{"formula": "Hf4ZrTi2IrSi8", "sg": "Pm, #6", "xc": "r2SCAN+SOC", "remark": "doubtful: it includes the strain energy of another functional's geometry", "energy of mixing from Hf4Ti3IrSi8 and Hf4Zr3IrSi8 in the Pm structure [meV/atom]": -0.539}